Calculated properties

When fcc Ir is calculated with vdW-DF2, the mean density of states in a window of roughly ±0.2 eV centred on EF is 1.116 states/eV per atom, the ⟨vF⟩ is 6.831 10⁵ m/s, the modulus of rigidity (Hill average) is 147.8 GPa, the isotropic Young's modulus in the Voigt–Reuss–Hill (VRH) scheme is 369.2 GPa, the C11 is 393.6 GPa and the C12 is 171.2 GPa. In the lab, it shows a shear modulus of 214 GPa, a Young's modulus of 524 GPa (bulk value), a C11 of 600 GPa (single crystal, 294 K) and a C12 of 242 GPa (single crystal, 300 K).